Computed values

At the GGA-PBEsol level, Ga2Al4N5P (space group No. 156) shows a density of states within about 0.4 eV of the Fermi level of 0.074 states/eV per atom.
At the HSE06 level, Au2Ag8InSb (space group C2/m) (remark: doubtful) shows a density of states within about 0.4 eV of the Fermi level of 0.213 states/eV per atom and an energy of mixing from AuAg4In and AuAg4Sb in the Cmmm structure of -0.481 meV/atom.
According to r²SCAN, TaNbNi4Al6 (space group No. 139) has a density of states within about 0.4 eV of the Fermi level of 0.406 states/eV per atom.
According to GGA-PBEsol, BaZnCu2 (space group C2/m) (remark: doubtful) has a density of states within about 0.4 eV of the Fermi level of 0.525 states/eV per atom.
At the GGA-PBEsol level, HfZr2N (space group C2) shows a density of states within about 0.4 eV of the Fermi level of 0.685 states/eV per atom, a shear modulus (Hill average) of 69.90 GPa, a Young's modulus (Hill average) of 181.4 GPa, a highest zone-centre vibration of the computed cell of 520.9 cm⁻¹, an energy of mixing from Hf3N and Zr3N in the P6322 structure of 0.7 meV/atom and a Poisson's ratio (Hill average) of 0.297.
According to HSE06, Pt3Cd2 (space group C2/m) has a density of states within about 0.4 eV of the Fermi level of 0.418 states/eV per atom.
At the HSE06 level, VW (space group No. 65) shows a density of states within about 0.4 eV of the Fermi level of 0.724 states/eV per atom and a highest zone-centre vibration of the computed cell of 312.9 cm⁻¹.
According to HSE06+D3(BJ), Zr4S5Te3 (space group No. 156) has a density of states within about 0.4 eV of the Fermi level of 0.219 states/eV per atom.
At the HSE06 level, Zn2InHgAl2 (space group P4mm) (remark: doubtful) shows a density of states within about 0.4 eV of the Fermi level of 0.280 states/eV per atom.
At the r2SCAN+rVV10 level, Ba2Pt (space group No. 166) shows a density of states within about 0.4 eV of the Fermi level of 0.608 states/eV per atom.
According to vdW-DF3-opt2, Pt2AlGa (space group No. 123) has a density of states within about 0.4 eV of the Fermi level of 0.418 states/eV per atom.
At the r²SCAN level, VMo3Cu4Al4 (space group No. 107) (at a pressure of 8 GPa) shows a density of states within about 0.4 eV of the Fermi level of 0.442 states/eV per atom.
At the LDA level, SrTaO3 (space group No. 127) shows a density of states within about 0.4 eV of the Fermi level of 0.228 states/eV per atom, a shear modulus (Hill average) of 90.66 GPa, a Young's modulus (Hill average) of 236.0 GPa, an elastic constant C11 of 279.7 GPa, an elastic constant C12 of 153.6 GPa and an elastic constant C13 of 121.6 GPa.
At the TM level, Sc3Zr2TiCo6 (space group No. 65) (under biaxial strain of +2.4% in the (001) plane) shows a density of states within about 0.4 eV of the Fermi level of 0.497 states/eV per atom, a spin polarisation near the Fermi level of 48.12 % and a largest spin moment on one atom of 1.045 μB.
At the GGA-PBEsol level, FeCoSn3Si (space group C2) shows a density of states within about 0.4 eV of the Fermi level of 0.752 states/eV per atom, a spin polarisation near the Fermi level of -23.05 %, a shear modulus (Hill average) of 66.31 GPa, a Young's modulus (Hill average) of 167.9 GPa, a highest zone-centre vibration of the computed cell of 266.1 cm⁻¹ and an energy of mixing from FeCoSn4 and FeCoSi4 in the I422 structure of 116.1 meV/atom.
At the HSE06 level, Hf6N2O (space group No. 162) shows a density of states within about 0.4 eV of the Fermi level of 0.480 states/eV per atom.
According to GGA-PBEsol, CrWPt2 (space group No. 12) has a density of states within about 0.4 eV of the Fermi level of 0.918 states/eV per atom, a spin polarisation near the Fermi level of 27.65 %, a highest zone-centre vibration of the computed cell of 240.9 cm⁻¹ and a largest spin moment on one atom of 1.612 μB.
According to HISS, Nb11Os (space group No. 71) has a density of states within about 0.4 eV of the Fermi level of 0.859 states/eV per atom.
At the vdW-DF3-opt1 level, Zr3C2As (space group No. 194) shows a density of states within about 0.4 eV of the Fermi level of 0.352 states/eV per atom.
According to GGA-PBEsol, Sn2Hg4Se5Te (space group No. 156) has a density of states within about 0.4 eV of the Fermi level of 0.174 states/eV per atom.
At the MS-B86bl level, Ti3ZnC2 (space group No. 194) shows a density of states within about 0.4 eV of the Fermi level of 0.463 states/eV per atom.
At the HSE06 level, Zr4CuPd3Al4 (space group No. 10) shows a density of states within about 0.4 eV of the Fermi level of 0.495 states/eV per atom, a spin polarisation near the Fermi level of 6.93 % and a largest spin moment on one atom of 0.742 μB.
At the GGA-PBEsol level, NiAl2 (space group Immm) shows a density of states within about 0.4 eV of the Fermi level of 0.333 states/eV per atom and a highest zone-centre vibration of the computed cell of 416.2 cm⁻¹.
At the r2SCAN+SOC level, Ta3Pd2 (space group No. 139) shows a density of states within about 0.4 eV of the Fermi level of 0.702 states/eV per atom.
At the HSE12 level, Lu8Si5C (space group I-4) shows a density of states within about 0.4 eV of the Fermi level of 0.214 states/eV per atom.
According to HSE12s, TaNb2C2 (space group C2/m) has a density of states within about 0.4 eV of the Fermi level of 0.308 states/eV per atom.
At the r²SCAN level, Ta5NbTe6 (space group No. 189) shows a density of states within about 0.4 eV of the Fermi level of 0.649 states/eV per atom, a highest zone-centre vibration of the computed cell of 217.8 cm⁻¹ and an energy of mixing from NbTe and TaTe in the P-6m2 structure of -3.243 meV/atom.
According to r2SCAN+rVV10, HfFePt2 (space group P4/mmm) has a density of states within about 0.4 eV of the Fermi level of 0.456 states/eV per atom, a spin polarisation near the Fermi level of -53.57 % and a largest spin moment on one atom of 2.656 μB.
At the r²SCAN level, Y3Cu2PdIn3 (space group No. 189) shows a density of states within about 0.4 eV of the Fermi level of 0.536 states/eV per atom and a highest zone-centre vibration of the computed cell of 173.9 cm⁻¹.
At the WC+SOC level, Rh3Al (space group No. 127) (keeping the Pd3Al lattice) shows a density of states within about 0.4 eV of the Fermi level of 0.985 states/eV per atom.
At the GGA-PBEsol level, A15 V3Pd (space group Pm-3n) shows a density of states within about 0.4 eV of the Fermi level of 1.335 states/eV per atom, a shear modulus (Hill average) of 84.62 GPa, a Young's modulus (Hill average) of 224.5 GPa, an elastic constant C11 of 379.4 GPa, an elastic constant C12 of 134.1 GPa and an elastic constant C44 of 65.74 GPa.
At the WC level, MgYAg2 (space group No. 123) shows a density of states within about 0.4 eV of the Fermi level of 0.631 states/eV per atom.